Calculated properties

Task: estimate the r2SCAN+U+rVV10 result for CsTl₂MoBr₆ in No. 14.
Answer: computed E_g (direct) 2.72 eV and computed energy gap including spin-orbit interaction 2.55 eV

Task: estimate the hybrid DFT (HSE06) result for TiCoBi in No. 216.
Answer: computed E_g (direct) 2.17 eV, computed energy gap including spin-orbit interaction 1.11 eV and computed lowest direct energy gap with spin–orbit effects 2.09 eV

Task: estimate the hybrid DFT (HSE06) result for GeSiS₃ in No. 14.
Answer: computed E_g (direct) 2.90 eV and computed energy gap including spin-orbit interaction 2.90 eV

Task: estimate the hybrid DFT (HSE06) result for CaP6N12H4 in Cmce.
Answer: computed E_g (direct) 5.67 eV and computed energy gap including spin-orbit interaction 5.67 eV

Q: What does hybrid DFT (HSE06) give for Ra₂ZnIrO₆ in No. 225?
A: The computed E_g (direct) is 1.86 eV.

Task: estimate the hybrid DFT (HSE06) result for C12H14O16Zn3 in P-1.
Answer: computed E_g (direct) 6.55 eV and computed energy gap including spin-orbit interaction 6.52 eV

Q: What does hybrid DFT (HSE06) give for K₃TiOF₅ in No. 8?
A: The computed E_g (direct) is 6.26 eV and the computed energy gap including spin-orbit interaction is 6.25 eV.

Task: estimate the hybrid DFT (HSE06) result for K₂CuAuBr₆ in No. 139.
Answer: computed E_g (direct) 0.69 eV, computed energy gap including spin-orbit interaction 0.64 eV and computed lowest direct energy gap with spin–orbit effects 0.72 eV